{"formula": "clean α-Al₂O₃(11̄02) surface", "case": "etch step *OH + *OH → *O + H2O(g) (H2O forming from OH and a neighbouring OH; once the site has reacted with 2 HF), 1.22 nm² cell", "xc": "transition-state theory on rev-vdW-DF2//r2SCAN+rVV10", "remark": "not checked against measurements; the initial surface may have a lower form; the products lie above the transition state", "log10 of the rate constant of crossing the barrier in s⁻¹ (25 °C)": -11.0, "log10 of the rate constant of crossing the barrier in s⁻¹ (250 °C)": -0.4, "log10 of the rate constant of crossing the barrier in s⁻¹ (600 °C)": 5.3}